First-principles data

Crystal; Space group; Case; Functional; Remark; Result
HfNbCN; R3m; periodic 2/2 multilayer; DFT-LDA; -; average DOS within approximately ±0.4 eV of the Fermi level 0.322 states/eV per atom
NbSiC2; P63mc; -; rSCAN; -; average DOS within approximately ±0.4 eV of the Fermi level 0.375 states/eV per atom
TaSbNb2C2S2; Pmm2; periodic 1/1 multilayer; AM05; -; average DOS within approximately ±0.4 eV of the Fermi level 0.318 states/eV per atom
TiHfCN; P4/mmm; -; DFT (PBEsol); -; average DOS within approximately ±0.4 eV of the Fermi level 0.302 states/eV per atom
BaSrMoWO6; P4mm; 1 + 1 superlattice; DFT (r2SCAN); -; average DOS within approximately ±0.4 eV of the Fermi level 0.349 states/eV per atom
WReP2; Pmm2; -; DFT-LDA; -; average DOS within approximately ±0.4 eV of the Fermi level 0.463 states/eV per atom
Bi2FeRuO6; R3; periodic 1/1 multilayer; PBE+U; -; "average DOS within approximately ±0.4 eV of the Fermi level 0.368 states/eV per atom; spin polarization ratio near the Fermi energy -59.15 %; maximum atom-resolved spin moment 4.084 μ_B"
Pt2NiPdSi2; P-4m2; periodic 1/1 multilayer; WC; -; average DOS within approximately ±0.4 eV of the Fermi level 0.423 states/eV per atom
MnFeCo4Ni2; P3m1; periodic 1/1 multilayer; DFT (r2SCAN); -; "average DOS within approximately ±0.4 eV of the Fermi level 0.743 states/eV per atom; spin polarization ratio near the Fermi energy -54.31 %; maximum atom-resolved spin moment 3.074 μ_B"
Zr3CN; R32; -; DFT (PBE); -; average DOS within approximately ±0.4 eV of the Fermi level 0.609 states/eV per atom
HfNbO4; P21; -; DFT (r2SCAN); doubtful; average DOS within approximately ±0.4 eV of the Fermi level 0.405 states/eV per atom
TaSiC2; P63mc; -; revTPSS; -; average DOS within approximately ±0.4 eV of the Fermi level 0.329 states/eV per atom
La3Pb; Pm-3m; -; DFT (r2SCAN); -; average DOS within approximately ±0.4 eV of the Fermi level 1.206 states/eV per atom
ZrWGe2Si2; Amm2; -; PBE+SOC; -; average DOS within approximately ±0.4 eV of the Fermi level 0.360 states/eV per atom
ZnCNi3; Pm-3m; -; DFT (PBE); doubtful; average DOS within approximately ±0.4 eV of the Fermi level 0.662 states/eV per atom
Ta2Nb2AsP3; Pm; periodic 2/2 multilayer; DFT (PBEsol); -; average DOS within approximately ±0.4 eV of the Fermi level 0.237 states/eV per atom